Simulation summary

compound & system & functional & remark & atoms-in-molecules (AIM) Bader charge of Zn [e] & Q$_{Bader}$(ligands, total) [e] & outward displacement Δz of the zinc atom [angstrom] & minimum bond length of the Zn atom to the surface [angstrom] & remaining back-bond count of the Zn atom to the surface \\
\hline
unmodified (10$\bar{1}$0) surface of B4-type (wurtzite) ZnO & top Zn atom (originally bonded to 3 O) carrying 2 Cl and 2 PMe3 (the surface has 2 H on its O atoms), 1.34 nm^2 surface supercell & r2SCAN+rVV10 & a state may be metastable & 0.99 & -0.87 & 2.34 & 1.93 & 1 \\
ZnF2(110) with one added ZnF2 unit & added Zn atom (originally bonded to 5 F) carrying 1 CH3 (the surface has 1 F fewer), 1.65 nm² cell & r2SCAN+rVV10 & - & 1.09 & -0.29 & 1.00 & 1.87 & 2 \\